{"compound": "Ta3Ir2Co6Al", "space_group": "Cm", "system": "at 12 GPa", "method": "DFT (r2SCAN)", "D(E) averaged from about 0.4 eV below to about 0.4 eV above EF [states/eV per atom]": 1.000}
{"compound": "HfZr₂Ti₃N₆", "space_group": "Cm, No. 8", "method": "DFT (r2SCAN)", "E_form [eV/atom]": -1.94}